TiPdSi2 (P21/m); PET-OMat-S (machine-learned potential) (remark: without LO-TO splitting); ω_max(Γ): 457 1/cm
NiCu6, (001)-oriented film, approximately 8 Å thick, {311} in cubic notation, with gold replacing the outermost copper; optB86b-vdW; DOS near EF (about ±0.2 eV): 0.387 states/eV per atom
GaAlPSb (P3m1); PET-OMat-S (machine-learned potential) (remark: without LO-TO splitting); ω_max(Γ): 395 1/cm
diamond cubic Si (Fd-3m); rSCAN; calculated VBM–CBM gap: 0.8 eV; vs measured: band gap 1.11 eV (300 K)
Si2CGe (Pm), V_C^0 center (next to 3 Ge and 1 Si), cell size N_atoms = 32; GGA-PBEsol; DOS near EF (about ±0.4 eV): 0.160 states/eV per atom
niobium(III) nitride, (11-20)-oriented film, around 7 Å in thickness; GGA-PBEsol; DOS near EF (about ±0.2 eV): 0.551 states/eV per atom
(11-20)-oriented ZrSiC2 surface (R3m), 9.9 Å thin film; LDA (remark: doubtful: it includes the strain energy of another functional's geometry); γ_surf: 1.5 J m⁻²
(10-10)-oriented trilithium bismuthide surface (P63/mmc), 8.3 Å thin film; HSE06; calculated VBM–CBM gap: 0.4 eV; vs measured: bulk Li3Bi (Fm-3m): band gap 0.7 eV (thermal gap)
GeSiO4 (C2); GGA-PBEsol; me*: 0.61 mₑ
(110)-oriented TiNbGa2 surface (Pmmm), 11.4 Å thin film; LDA; avg. NN distance rNN: 2.714 angstrom; slab thickness between the outermost nuclei: 9.525 angstrom; shortest nearest-neighbor distance: 2.669 angstrom
Ge2BiSbTe5 (Cm); TPSS (remark: doubtful: the gap is so narrow that the bands may be crossed or inverted); calculated VBM–CBM gap: 0.1 eV
Bi2Te2S (R-3m), nanosheet, 3 layers thick; LDA; cleavage energy Ecl: 0.3 J m⁻²
PtAuSn8, (010)-oriented film, film thickness ~12 Å, plane indexed on the ordered lattice, Ge replacing the outermost Sn atoms; GGA-PBE; work function Φ: 4.3 eV
(010)-oriented InGaAlN3 surface (Cm), 9.8 Å thin film; LDA; VBM depth below vacuum: 5.5 eV
WZ gallium monoarsenide; r2SCANh; calculated maximum gap around the Fermi energy: 1.583 eV; calculated energy separation between the highest filled and lowest empty states: 1.583 eV; vs measured: GaAs (phase not stated): band gap 1.42 eV (300 K, from Varshni fit)
zinc monoselenide, (110)-oriented film, t ≈ 10 Å, outermost Se atoms replaced with S; PBE+D3; VBM depth below vacuum: 5.7 eV
ZrVMnOs (F-43m), (110) surface, 6.6 Å film; GGA-PBE (remark: doubtful); γ_surf: 2.5 J m⁻²
Zn2Cd2SSeTe2 (Pmm2); HSE06@PBE; calculated VBM–CBM gap: 1.2 eV
rhombohedral tetraaluminium tricarbide (R-3m); B3LYP; calculated VBM–CBM gap: 2.9 eV; vs measured: band gap 3.0 eV (approximate value)
HfZrO4 (I-4m2), (100) surface, 4.0 Å film; GGA-PBE; CBM depth below vacuum: 3.0 eV
PdAu (R-3m); GGA-PBE (remark: doubtful); DOS near EF (about ±0.2 eV): 0.624 states/eV per atom
(100)-oriented PbGeSSe surface (Pmn21), 10.2 Å thin film; HSE06; calculated smallest direct gap: 1.203 eV
(001)-oriented Ti2NbN3 surface (I4/mmm), 6.4 Å thin film; GGA-PBEsol; work function Φ: 3.1 eV
cristobalite silicon(IV) oxide (P41212), F_O center, doped with 12.5% fluorine; LDA; calculated maximum gap around the Fermi energy: 2.906 eV; calculated energy separation between the highest filled and lowest empty states: 0.000 eV; vs measured: undoped SiO2 (amorphous): band gap 8.8 eV (photoconductivity threshold taken as the gap)